Computed values

RPBE run on H segregated to the coincidence interface between Ru(0001) and Ta-terminated TaN(0001) in the WC structure, 1.01 nm² of interface per solute atom, surface cell ratio 16:13, relative rotation 13.9°, residual TaN strain 2.2% / 2.2% (remark: not checked against measurements; an idealized interface, with no sites tried inside the TaN) finished: segregation energy from an interstitial site in bulk Ru (negative if bound) (most stable site) = -0.47 eV
transition-state theory on r2SCAN+rVV10 run on non-crystalline SiO2 with 4.1 surface OH groups per square nanometer, (benzene)(1,3-cyclohexadiene)ruthenium adsorbed, 1.45 nm² surface unit cell (remark: not checked against measurements; one patch of a glass that a learned potential made; the slab has a lower form) finished: Arrhenius activation energy of molecular desorption (250 °C) = 0.95 eV, log10 of the prefactor of molecular desorption in s⁻¹ (250 °C) = 17.9, log10 of the rate constant of molecular desorption in s⁻¹ (150 °C) = 6.6, log10 of the rate constant of molecular desorption in s⁻¹ (250 °C) = 8.8, log10 of the rate constant of molecular desorption in s⁻¹ (350 °C) = 10.2, log10 of the rate constant of molecular desorption in s⁻¹ (450 °C) = 11.2